Simulation summary

Sc4MgPdAu9 in I4 by DFT-r2SCAN → r2SCAN resistivity of a square wire of width 8 nm at 300 K 33.0 micro-ohm cm
HfZrN2 in P4/mmm by DFT-r2SCAN → r2SCAN resistivity of a square wire of width 8 nm at 300 K 21.2 micro-ohm cm
Os8WTaHf2Sc4 in #123 by DFT-r2SCAN → r2SCAN resistivity of a square wire of width 8 nm at 300 K 34.5 micro-ohm cm
AlV3Ta2 in #194 by DFT-r2SCAN → r2SCAN resistivity of a square wire of width 8 nm at 300 K 113.4 micro-ohm cm
Ti2LuB4C in #166 by DFT-r2SCAN → r2SCAN resistivity of a square wire of width 8 nm at 300 K 25.0 micro-ohm cm
Os2B in P63/mmc by DFT-r2SCAN → r2SCAN resistivity of a square wire of width 8 nm at 300 K 13.3 micro-ohm cm
Ag9Ti4C3 in #164 by DFT-r2SCAN → r2SCAN resistivity of a square wire of width 8 nm at 300 K 16.3 micro-ohm cm
Al2V4TiC3 in #166 by DFT-r2SCAN → r2SCAN resistivity of a square wire of width 8 nm at 300 K 23.0 micro-ohm cm
IrRhSc2 in #225 by DFT-r2SCAN → r2SCAN resistivity of a square wire of width 8 nm at 300 K 28.5 micro-ohm cm
AuCu9Ca2 in #47 by DFT-r2SCAN → r2SCAN resistivity of a square wire of width 8 nm at 300 K 11.5 micro-ohm cm
Al2Au2Nd in #129 by DFT-r2SCAN → r2SCAN resistivity of a square wire of width 8 nm at 300 K 29.7 micro-ohm cm
ZnLiGe in #187 by DFT-r2SCAN → r2SCAN resistivity of a square wire of width 8 nm at 300 K 34.6 micro-ohm cm
Tc2VTi in #225 by DFT-r2SCAN → r2SCAN resistivity of a square wire of width 8 nm at 300 K 18.2 micro-ohm cm
HfMg2B6 in #191 by DFT-r2SCAN → r2SCAN resistivity of a square wire of width 8 nm at 300 K 14.9 micro-ohm cm
MoNbCN in #25 by DFT-r2SCAN → r2SCAN resistivity of a square wire of width 8 nm at 300 K 50.7 micro-ohm cm
TaHfMgN3 in #187 by DFT-r2SCAN → r2SCAN resistivity of a square wire of width 8 nm at 300 K 70.8 micro-ohm cm
Ga2Rh3Y in #74 by DFT-r2SCAN → r2SCAN resistivity of a square wire of width 8 nm at 300 K 12.1 micro-ohm cm
ThFeCoSi2 in I-4m2 by DFT-r2SCAN → r2SCAN resistivity of a square wire of width 8 nm at 300 K 17.2 micro-ohm cm
Cu4Pd5Sm in #65 by DFT-r2SCAN → r2SCAN resistivity of a square wire of width 8 nm at 300 K 24.2 micro-ohm cm
DyCu4Ag in F-43m by DFT-r2SCAN → r2SCAN resistivity of a square wire of width 8 nm at 300 K 52.5 micro-ohm cm
Ti4NbCN4 in I4/mmm by DFT-r2SCAN → r2SCAN resistivity of a square wire of width 8 nm at 300 K 29.1 micro-ohm cm
Sc3HfAs4 in Pm-3m by DFT-r2SCAN → r2SCAN resistivity of a square wire of width 8 nm at 300 K 30.7 micro-ohm cm
Tb2Ni6InAl9 in P6/mmm by DFT-r2SCAN → r2SCAN resistivity of a square wire of width 8 nm at 300 K 13.0 micro-ohm cm
GaPt in #62 by DFT-r2SCAN → r2SCAN resistivity of a square wire of width 8 nm at 300 K 17.4 micro-ohm cm
Sc2NS in #194 by DFT-r2SCAN → r2SCAN resistivity of a square wire of width 8 nm at 300 K 27.5 micro-ohm cm
SnIn2Ni3 in #191 by DFT-r2SCAN → r2SCAN resistivity of a square wire of width 8 nm at 300 K 12.1 micro-ohm cm
ScNb2B6 in P6/mmm by DFT-r2SCAN → r2SCAN resistivity of a square wire of width 8 nm at 300 K 20.0 micro-ohm cm
Hf4CN3 in I4/mmm by DFT-r2SCAN → r2SCAN resistivity of a square wire of width 8 nm at 300 K 18.6 micro-ohm cm
Y2Cu3Zn8Ga6 in R-3m by DFT-r2SCAN → r2SCAN resistivity of a square wire of width 8 nm at 300 K 33.3 micro-ohm cm
BeNiSi in #62 by DFT-r2SCAN → r2SCAN resistivity of a square wire of width 8 nm at 300 K 39.1 micro-ohm cm
Ti5CN4 in #87 by DFT-r2SCAN → r2SCAN resistivity of a square wire of width 8 nm at 300 K 20.5 micro-ohm cm
Ca3N in #164 by DFT-r2SCAN → r2SCAN resistivity of a square wire of width 8 nm at 300 K 16.1 micro-ohm cm, phonon-limited mass resistivity at 300 K 17.8 μΩ cm g/cm³